With r2SCAN+rVV10, we obtain for the (101) face of tetragonal CdLi2I4 [I-42m] an E_vac − E_VBM of 6.8 eV.
With G0W0@r2SCAN, we obtain for Mg5SeS4 [I4/mmm] an n-type Fermi surface complexity factor Nv*K* from G0W0 of 2.7, a minimum eigenvalue of the G0W0 electron effective mass tensor of 0.35 mₑ, a G0W0 electron effective mass along the heaviest direction of 0.35 mₑ, an assured n-type complexity factor calculated with G0W0 of 1.1 and an assured conduction-band density of states effective mass in the G0W0 approximation of 0.35 mₑ.
Calculations on orthorhombic ZnSrF4 [Cmc2_1] with r2SCAN+rVV10 yield a crystal density of 4.71 g/cm^3, a decomposition energy (negative if stable) of 14 meV per atom and an E_coh of 4.61 eV/atom.
With r2SCAN+rVV10, we obtain for the (01-12) face of rhombohedral Sn2CuSb3 [R3m] an E_surf of 0.5 J m⁻².
Calculations on tetragonal Pd5MgP [P4/mmm] with r2SCAN meta-GGA yield an E_form of -0.6 eV/atom.
With AMSET without the carriers' screening of phonons (r2SCAN's bands fitted to HSE06's, with spin-orbit coupling), we obtain for Ba3Sb2P [P-62m] a ratio of POP to total scattering rate for electrons in the pristine crystal at T = 600 K of 89 %, an AMSET n-type PF_best/PF_worst at 600 K and the optimal doping for the best axis of 211.8, an AMSET power factor at 600 K and optimal electron doping along the most favourable axis of 52.7 μW/(cm K²), an electron conductivity σn at 600 K (10¹⁹ electrons/cm³, AMSET) of 67 S/cm and an AMSET-calculated mobility at 600 K for an electron concentration of 10¹⁹ cm⁻³ of 42 cm2/V·s.
With HSE06 hybrid DFT, we obtain for rhombohedral Sr4Ba3O7 [R-3m] an E_form of -2.7 eV/atom.
Calculations on cubic AlTaNi2 [Fm-3m] with r2SCAN, with independent particles yield an extinction coefficient κ of the film at a wavelength of 248 nm of 2.98 and a refractive index n of the film at 248 nm of 1.75.
With strained cells' levels (r2SCAN, without spin-orbit coupling), we obtain for monoclinic Al2Ag2Te3Se [C2] an electron DP constant of 5.1 eV.
Calculations on monoclinic SnTi3O8 [P2] with Boltzmann equation in r2SCAN yield a fractional contribution of intermode tunnelling to κph at T = 300 K from the phonon Boltzmann equation in r2SCAN of 7.70 %, a max-to-min anisotropy ratio of the phonon thermal conductivity at 300 K from r²SCAN BTE calculations of 1.69, a smallest eigenvalue of the κL tensor at 300 K (r2SCAN-BTE) of 5.64 W/(m K), an average frequency-normalised phonon broadening at 300 K at the r2SCAN level of 2.2 % and a r2SCAN direction-averaged lattice thermal conductivity κL at 300 K of 7.77 W/(m K).
Calculations on Ti2Sn3 [Cmce] with r2SCAN+rVV10 yield a crystal density of 7.25 g/cm^3, a decomposition energy (negative if stable) of -29 meV per atom, an E_coh of 4.40 eV/atom and a density of states at the Fermi energy of 0.39 per eV per atom.
With phonons at Γ and the response to a field (r2SCAN+rVV10), we obtain for PbSb2Te4 [R-3m] (temperature: 600, bands: hse06, carriers: electrons, doping: 19) a zero-frequency dielectric constant ε(0) given to AMSET of 164.5 and a polar phonon effective energy ħω_eff of 17 meV.